Q: What does r2SCAN+rVV10 with PBEsol's Born charges and ε∞ give for TiO$_2$:In,Ta (rutile, 4 In_Ti + 4 Ta_Ti in 8 f.u.) (lowest arrangement found, stress-free, space group P-421m, the ideal rutile cell's axes a ≤ b, single domain at 0 K and fixed strain) (remark: this method missed its lab check; undoped rutile TiO2 comes out much too soft)?
A: The ⟨ε$_s$⟩ is 28.1, the zero-frequency relative permittivity along a is 31.9, the b-axis static dielectric constant is 31.9 and the static relative permittivity along the c axis is 20.5.

Q: What does r2SCAN give for the asymmetric 48.2° grain boundary (5 -7 1)/(-1 -1 1) (Σ15) in bcc Mo?
A: The r$_{max}$ of the interstitial voids (to the nearest nucleus) is 2.24 Å.

Task: estimate the HSE06 result for a B interstitial (B$_{\mathrm{i}}$) in BN (F$\bar{4}$3m, cubic) (charge +2, spin 1/2, about C3v symmetry, nucleus: N with 4 B at 1.57 Å, 2.26 Å from the atom with the most spin) (remark: this charge is never the stable one).
Answer: N$_p$↑ − N$_p$↓ in the atom's PAW sphere 0.003 electrons

Q: What does LAK on r2SCAN geometries give for an In atom (bonded to 4 O; to 5 O without the defect; 3.29 Å from the defect) at interstitial H (charge -1; as H on metal; nearest metals Zn at 1.6 Å, Zn at 1.7 Å, In at 3.2 Å, In at 3.2 Å and Ga at 3.3 Å) in amorphous InGaZnO$_4$ (remark: such values missed their lab check, which had only other elements; a learned potential made the glass; usually not the lowest form at this charge)?
A: The ¹¹⁵In nuclear quadrupole coupling constant (C_Q) is 113 MHz.

Q: What does HISS give for Re on Hf's site in monoclinic HfO2 (P21/c) (net spin 3 μB at charge 0 and 2 μB at charge -1) (remark: such values missed their lab check)?
A: The E$_{em}$ for electron capture at q = 0 (vertical, if radiative) is 0.42 eV and the vertical photoionization energy for electron emission from charge state -1 is 2.25 eV.

Task: estimate the HSE06 result for a substitutional vanadium impurity at the Si site in quartz (SiO$_2$) (P3$_2$21, trigonal) (charge -1, spin 1, about C2 symmetry, nucleus: Si with 4 O at 1.58 to 1.63 Å, 3.16 Å from the atom with the most spin, mean of 2 alike, the higher in isotropic coupling's size of 2 such) (remark: the isotropic part lacks core polarization).
Answer: ²⁹Si a$_{iso}$ -6.33 MHz and ²⁹Si dipolar hyperfine coupling T (A∥ = a$_{iso}$ + 2T) -0.77 MHz

Task: estimate the HSE06 result for Cr on Se's site in free-standing monolayer 2H-MoSe2 (remark: a hybrid suits the metal reservoir poorly; a lower bound, as the guest's own compounds aren't counted; not checked against measurements).
Answer: formation energy of the neutral defect under Mo-rich conditions, with μ_Cr referenced to bcc Cr 2.02 eV and formation energy of the neutral defect under Se-rich conditions, with μ_Cr referenced to bcc Cr 3.18 eV

Q: What does r2SCAN+rVV10 give for the Mo/o-Hf$_{0.5}$Zr$_{0.5}$O$_2$/Mo stack in short circuit ((001)-oriented Pca2_1 film, (110)-oriented metal) (8 cation planes thick, ordered alloy, bcc Mo strained to fit the film, abrupt single-domain model, polarization counted from cubic fluorite, with 1 O removed for each outermost cation at its top interface, polarized toward the top interface) (remark: not checked against measurements)?
A: The out-of-plane polarisation at the film centre normalised to the bulk value is 79 %.